We ran HSE on neutral S<sub>Te</sub> (next to 2 Mo and 1 W) in a sheet of WMoS<sub>2</sub>Te<sub>2</sub> (36-atom cell) and found that its distance between the outermost atomic planes is 3.478 Å, its average outward displacement of the defect's nearest neighbors is -0.020 Å and its maximum host-atom displacement Δr<sub>max</sub> is 0.113 Å.